DFT results

PBE0@PBE predicts that a two-dimensional (2D) nanosheet of InGaS$_{2}$ has a calculated band gap of 3.52 eV.

GW (G0W0 from PBE) predicts that Sb2Se2Te [R-3m] (+3% biaxial strain in the (0001) plane) has a calculated band gap of 0.25 eV.

PBEsol predicts that MgZnSe$_{2}$ [Cm] has a calculated band gap of 1.76 eV.

PBE predicts that SrCaTi$_{2}$O$_{6}$ [Cmmm] (on the lattice of SrCaZr2O6) has a calculated band gap of 1.55 eV.

PBE+D3(BJ) predicts that SbB$_{7}$N$_{8}$ [Cm] (-1.5% uniaxial strain along [010]) has a calculated band gap of 0.00 eV.

SCAN gives SiGe$_{3}$ [P-6m2] a calculated band gap of 0.34 eV.

WC gives ZrAu$_{2}$ [I4/mmm] a calculated band gap of 0.00 eV.

MS2 predicts that AuAgCu2 [P4/mmm] has a calculated band gap of 0.00 eV.

r2SCAN+D3(BJ) predicts that PbZnSSe [P4/mmm] (at 6 GPa) has a calculated band gap of 0.00 eV.

rSCAN predicts that Hf$_{4}$Ti$_{2}$SiGeO$_{16}$ [P-4m2] has a calculated band gap of 4.28 eV.

HSE03 predicts that CuAu-ordered CuInS$_{2}$ (+2% uniaxial strain along [100], other dimensions held) has a calculated band gap of 0.85 eV. In the lab, unstrained CuInS2 (chalcopyrite) shows a band gap of 1.5 eV (direct, rounded value).

HSE03 predicts that P$_{2}$O$_{3}$ [Pccn] has a calculated band gap of 2.96 eV.